Calculated properties

amorphous-phase InGaZnO4, In atom (bonded to 5 O; to 4 O without the defect; 2.63 Å from the defect) at interstitial H (charge -1; as H on metal; nearest metals Zn at 1.8 Å, In at 1.8 Å, In at 2.6 Å, In at 3.2 Å and Ga at 3.3 Å)
functional: HSE06 on r2SCAN geometries
remark: such values missed their lab check, which had only other elements; a learned potential made the glass; usually not the lowest form at this charge; includes a lasting rearrangement of the glass
¹¹⁵In nuclear quadrupole coupling constant (C_Q): -277 MHz

amorphous SiO2 with 4.1 OH/nm², bis(ethylcyclopentadienyl)ruthenium adsorbed on a full inhibitor layer of 1,3-diisopropylimidazol-2-ylidene (bound by IiPr + H* → C9H17N2*; 0.7 per nm²), 1.45 nm² slab cell, gas phase at 10 Pa
functional: transition-state theory on r2SCAN+rVV10
remark: not checked against measurements; one patch of a glass that a learned potential made; the slab has a lower form; with estimated vibrations
log10 of the equilibrium fractional coverage by the intact molecule at 250 °C, ignoring reactions: -6.4